MACE-MPA-0 (machine-learned potential) gives AgCu2Sn in No. 25 an E_f of 0.06 eV atom⁻¹.
PBE+D3(BJ) gives a freestanding sheet of ordered In0.5Ga0.5Se (bilayer, one layer rotated by 180°, Se at the hollow site) (remark: doubtful) an electron affinity of 4.36 eV.
r2SCAN meta-GGA predicts that a sheet of BiAsSe2Te (two layers, turned 180°, Te over Bi) (remark: doubtful) has an electron affinity of 5.31 eV.
EAM (force field) gives AgPb in No. 123 (m/n superlattice, m = 3, n = 3) a V/N of 23.7 A^3/atom.
rev-vdW-DF2 predicts that TaNbSe2Te2 in No. 156 has an E_f of -0.60 eV atom⁻¹.
GGA-PBEsol predicts that TaNbCN in No. 150 (m/n superlattice, m = 1, n = 1) has a DOS near EF (about ±0.4 eV) of 0.384 states/eV per atom.
HSE06@PBE predicts that a freestanding sheet of PtS2 (bilayer, 0° twist, S atop S) has an electron affinity of 4.47 eV.
GGA-PBE predicts that Li4Cu2GeSb in No. 115 (m/n superlattice, m = 2, n = 2) has a DOS near EF (about ±0.4 eV) of 0.196 states/eV per atom.
GGA-PBEsol gives ordered Ba0.5Sr0.5O2 in No. 123 (m/n superlattice, m = 1, n = 1) an E_f of -1.94 eV atom⁻¹.
HSE06@PBE predicts that a freestanding sheet of Sb2Se2Te has a calculated direct gap Eg,dir of 1.288 eV.
PBE+D3(BJ) gives a sheet of SbGaSe2Te (two layers, turned 180°, Se over Se) a DOS near EF (about ±0.2 eV) of 0.150 states/eV per atom and an adhesion energy between the two layers of 0.441 J/m2.
r2SCAN meta-GGA predicts that MgCdSi2As2P2 in C2 (1 + 1 superlattice) has a V/N of 22.3 A^3/atom.
GGA-PBE predicts that ordered Zn0.5Cd0.5Te in No. 156 (m/n superlattice, m = 2, n = 2) has a directional harmonic mean hole mass ⟨1/mh*⟩⁻¹ of 0.185 m0.
GGA-PBE predicts that Pd2Ni2SeSTe2 in No. 156 (m/n superlattice, m = 1, n = 1) has an E_f of -0.21 eV atom⁻¹.
PBE+D3(BJ) gives a freestanding sheet of ScBiSe2Te (bilayer, one layer rotated by 180°, Te over deeper-lying Se) (remark: doubtful) an IP of 6.19 eV.
WC predicts that ordered Hf0.5Ti0.5Ge in No. 51 has a calculated band gap of 0.00 eV.